Crystal	System	Theory	Remark	¹⁷O quadrupole coupling constant (C_Q) [MHz]
non-crystalline InGaZnO4	O atom (bonded to 3 In and 1 Zn; 3.63 Å from the defect) at interstitial H (charge -1; as H on metal; nearest metals Zn at 1.6 Å, Ga at 1.9 Å, Zn at 2.7 Å, Zn at 3.0 Å and Zn at 3.6 Å)	HSE06 on r2SCAN geometries	such values missed their lab check; a learned potential made the glass; usually not the lowest form at this charge	2.11